Formula	Symmetry	Case	Method	Calculated E$_g$ [eV]	experiment
ferroelectric LiNbO3	R3c	-1% biaxial strain in the (0001) plane	HSE06	5.04	unstrained LiNbO3 (R3c): band gap = 4.19 eV (ultraviolet reflectivity)
BaTa2O6	P-31m	+1.6% biaxial strain in the (0001) plane	DD-r2SCANH	6.70	unstrained BaTa2O6 (orthorhombic): band gap = 4.1 eV
orthorhombic ordered AlP$_{0.75}$Sb$_{0.25}$	Amm2	uniaxially strained by +2% along [100]	vdW-DF3-opt2	0.69	-
monoclinic InGaB$_3$As$_5$	Cm	-	PBE0	1.41	-
tetragonal NOClF$_4$	I4cm	1.5 GPa	DSH	6.54	-
Ba2Au4AlGaGe2	C222	-	HSE12s	0.00	-
orthorhombic Mg$_3$CaO$_4$	Pmmm	-	HSE06	5.73	-
triclinic Al$_2$Sn$_2$Si$_2$O$_{11}$	P-1	-	HSE06+D3(BJ)	3.86	-